When CSi7 in R3 is calculated with RPBE, the N(E) within ~0.4 eV of E_F is 0.155 states/eV per atom.

We ran DFT (r2SCAN) on a neutral Ta-on-Si antisite (site 3 of 8) in HfTiTa2Si8 in Pm (24-atom cell) and found that its N(E) within ~0.4 eV of E_F is 0.401 states/eV per atom.

When a neutral B vacancy in nickel monoboride in Cmcm (24-atom cell) is calculated with DFT (PBEsol), the N(E) within ~0.4 eV of E_F is 0.349 states/eV per atom.

When a neutral C vacancy (next to 2 Nb and 4 Ti) in CNNbTi in I-4m2 (32-atom cell) is calculated with DFT (PBEsol), the N(E) within ~0.4 eV of E_F is 0.404 states/eV per atom.

We ran DFT (r2SCAN) on anti-CdI2-type disilver monofluoride and found that its N(E) within ~0.4 eV of E_F is 0.108 states/eV per atom.

When ordered NbAs0.25P0.75 in Cm is calculated with DFT (PBE), the N(E) within ~0.4 eV of E_F is 0.287 states/eV per atom.

When rock-salt cadmium monoxide is calculated with rSCAN, the N(E) within ~0.4 eV of E_F is 0.026 states/eV per atom.

We ran r²SCAN+rVV10 on V substituting for Nb in NbSiAs in P4/nmm (1 in 8) and found that its N(E) within ~0.4 eV of E_F is 0.231 states/eV per atom.

We ran AM05 on C2NbSi in P3m1 and found that its N(E) within ~0.4 eV of E_F is 0.357 states/eV per atom.

We ran r²SCAN+D3(BJ)-ATM+SOC on the neutral Ta self-interstitial in MoS3TaTe in P3m1 (24-atom cell) (remark: doubtful) and found that its N(E) within ~0.4 eV of E_F is 0.262 states/eV per atom.

When P on the N site (site 2 of 4) in ordered Hf0.5Zr0.5N in P-6m2 (12.5% P) is calculated with rSCAN, the N(E) within ~0.4 eV of E_F is 0.250 states/eV per atom.

We ran rev-vdW-DF2 on Al on the W site in S4TaW in P-6m2 (1 in 4) and found that its N(E) within ~0.4 eV of E_F is 0.518 states/eV per atom.